Calculated properties

Compound & Symmetry & Method & Result \\
\hline
V2Pd3Pt3 & Fmmm & r²SCAN & calculated band gap 0.00 eV \\
tetragonal FeRh4La2P3 & No. 115 & PET-OMat-S (machine-learned potential) & lowest optical phonon at the zone centre (negative if imaginary) 87.83 cm⁻¹ \\